Within r2SCAN+rVV10, rhombohedral Ta6Mo [R-3] is found to have an electronic density of states near the Fermi level (within about 0.2 eV) of 1.035 states/eV per atom.
Within r2SCAN+rVV10, the (001) surface of HfFeGe [P4/nmm] (18.7 Å film) is found to have an electronic density of states near the Fermi level (within about 0.2 eV) of 0.430 states/eV per atom.
Within LDA, Au3Sb2 [Ibam] is found to have an electronic density of states near the Fermi level (within about 0.2 eV) of 0.419 states/eV per atom.
A (001) surface slab of WNiSi (approximately 10 Å thick, indexed in the ordered unit cell, with Mo on the outermost W sites) was studied in HSE, where its electronic density of states near the Fermi level (within about 0.2 eV) equals 0.416 states/eV per atom.
The (010) surface of Ti2NbSn [Cmcm] (9.6 Å film) was studied in LDA, where its electronic density of states near the Fermi level (within about 0.2 eV) equals 1.268 states/eV per atom.
tetragonal Np2Pd2In [P4/mbm] was studied in PBEsol+SOC (remark: not the ground state), where its electronic density of states near the Fermi level (within about 0.2 eV) equals 2.634 states/eV per atom, its maximum atom-resolved spin moment equals 3.228 μ_B and its largest magnitude of the atomic orbital moment μL equals 3.418 μ_B.
Within r2SCAN+rVV10, tetragonal CrIr4(0 0 1) [I4/m] (film 7.5 angstroms in thickness) is found to have an electronic density of states near the Fermi level (within about 0.2 eV) of 1.062 states/eV per atom, a spin polarization P close to the Fermi level of 29.41 % and a maximum atom-resolved spin moment of 3.469 μ_B.
Within AM05, Ti4TaAl5 [P4/mmm] is found to have an electronic density of states near the Fermi level (within about 0.2 eV) of 0.827 states/eV per atom.